First-principles data

| formula | symmetry | case | theory | remark | result |
|---|---|---|---|---|---|
| Pb2AlTaO6 | Fm-3m | - | r2SCAN meta-GGA | - | lowest ω_opt(Γ) (< 0 if imaginary) 28.75 cm-1 |
| CuF3 | C2/m | -0.8% biaxial strain in the (001) plane | PBEsol+DMFT | - | maximum PM-phase persistent d-shell moment 1.794 μB; largest equal-time local magnetic moment of any d shell 1.842 μB |
| Mg7Ga | P-6m2 | - | DFT-LDA | - | density of states N(E) averaged over approximately E_F ± 0.2 eV 0.416 states/eV per atom |
| Zn5S4Te | P3m1 | - | MACE-MPA-0 (machine-learned potential) | - | atomic volume 21.9 A^3/atom |
| Mg6ZrSn | Amm2 | - | GAM | doubtful | density of states N(E) averaged over approximately E_F ± 0.2 eV 0.574 states/eV per atom |
| CsK2Al3Bi3H3 | R3 | - | HSE06 hybrid DFT | - | max. Γ phonon freq. (computed cell) 1596 cm-1; E_mix (ref. CsAlBiH and KAlBiH, both P3m1) 3.827 meV per atom |
| MgCdHg2Te4 | Cm | - | r2SCAN meta-GGA | without LO-TO splitting | maximum zone-center phonon frequency (no LO-TO splitting) 247 cm-1 |
| CaScTaIr2 | I-4m2 | - | HISS | - | atomic volume 20.8 A^3/atom |